Calculated properties

| compound | space group | theory | remark | result |
|---|---|---|---|---|
| BiScO4 | I41md | HSE06 | - | calculated direct gap E_g^dir 1.52 eV; ρ_calc 6.87 g/cm³; energy relative to competing phases 68 meV atom⁻¹ |
| Sc3Si2 | P4/mbm | r²SCAN | the magnetic order is undecided | net magnetic moment μ 0.1 μ_B/atom |
| PtCoNd2O6 | P21/c | r²SCAN+U | 4f levels left out | calculated band-gap energy 2.3 eV |
| Ag2ZnSiTe4 | I-4 | derived from AMSET without the carriers' screening of phonons (r²SCAN's bands fitted to HSE06's, with spin-orbit coupling), and from the phonons' Boltzmann equation (r²SCAN) | - | p-type zT_max at 600 K with κ_lat extrapolated from 300 K 0.92 |